First-principles data

hybrid DFT (HSE06) gives extra O atom at an interstitial site near the amorphous La2O3/amorphous SiO2 interface (d = 5.3 Å from interface 1 into a-La2O3, first shell: 3 La / 1 O (charge +2), 4 La (charge -2)) (remark: one site in one model; a metastable level; includes a wider rearrangement of the stack; the defect moves or rebonds away from this site; this method missed its lab check) a transition level above valence band of amorphous La2O3 (-1/-2) of 1.08 eV, a transition level below conduction band of amorphous La2O3 (-1/-2) of 3.65 eV, a transition level above valence band of amorphous SiO2 (-1/-2) of 3.22 eV and a transition level below conduction band of amorphous SiO2 (-1/-2) of 4.25 eV.